Within DFT (r2SCAN), the (001) surface of BaPdSn (space group P213) (10.6 Å film) is found to have a mean density of states in a window of roughly ±0.2 eV centred on EF of 0.584 states/eV per atom.
Within r2SCAN+rVV10, SnPd (space group P6_3/mmc, hexagonal) is found to have a mean density of states in a window of roughly ±0.2 eV centred on EF of 0.437 states/eV per atom and a Fermi velocity averaged over the Fermi surface of 8.705 10⁵ m/s.
Within DFT (r2SCAN), a (100) slab of In3Ti (space group I4/mmm, tetragonal) (4.2 Å thick film) (remark: doubtful) is found to have a mean density of states in a window of roughly ±0.2 eV centred on EF of 0.893 states/eV per atom.
A (001) slab of SnPt4 (space group Imma, orthorhombic) (22.0 Å thick film) was studied in hybrid DFT (HSE06), where its mean density of states in a window of roughly ±0.2 eV centred on EF equals 0.548 states/eV per atom.
A (100) slab of CuCaBaO3 (space group C2/m, monoclinic) (12.4 Å thick film) was studied in hybrid DFT (HSE06), where its mean density of states in a window of roughly ±0.2 eV centred on EF equals 0.086 states/eV per atom.
A (11-20) slab of ZrSc3 (space group P-6m2, hexagonal) (6.5 Å thick film) was studied in hybrid DFT (HSE06), where its mean density of states in a window of roughly ±0.2 eV centred on EF equals 1.161 states/eV per atom.
Al2Zn2Ca (space group I4/mmm, tetragonal) was studied in DFT (LDA), where its mean density of states in a window of roughly ±0.2 eV centred on EF equals 0.353 states/eV per atom.
A (110) slab of Cu4Pd5W (space group P4/mmm, tetragonal) (5.9 Å thick film) was studied in optB88-vdW (remark: doubtful), where its mean density of states in a window of roughly ±0.2 eV centred on EF equals 0.631 states/eV per atom.